| crystal | system | functional | remark | result |
|---|---|---|---|---|
| atomic H adsorbed on Al-terminated D023-ZrAl3(110) | - | rev-vdW-DF2 | this method missed its lab check | formation energy with H2(g) as the reference state -0.28 eV |
| CH3O adsorbed on Rh(211) precovered with 5.6 Cl per nm² | 1.07 nm² cell | r2SCAN+rVV10//rev-vdW-DF2 | the same calculation in rev-vdW-DF2 missed its lab check on clean surfaces; the slab's lower magnetic state isn't used | E_form (ref. CH4(g), H2O(g), H2(g)) 1.18 eV; change in E_ads with respect to the pristine surface (positive = less strongly bound) 0.80 eV |
| SiH3* on Si-terminated Mo3Si(110) precovered by N(CH3)2* at 3.7 nm⁻² | 1.35 nm² of surface per periodic cell | RPBE//rev-vdW-DF2 | the same calculation in rev-vdW-DF2 missed its lab check on clean surfaces; the layer rearranges into a higher form than its reference, and a lower one may exist; the search may have missed a lower arrangement of the layer | formation energy ΔEf with respect to gaseous SiH4 and H2 0.22 eV; change in E_ads with respect to the pristine surface (positive = less strongly bound) 0.90 eV |
| CH2CHCC adsorbed on Al/Ru-terminated RuAl(110) | - | rev-vdW-DF2 | this method missed its lab check | formation energy ΔEf with respect to gaseous CH4 and H2 4.18 eV |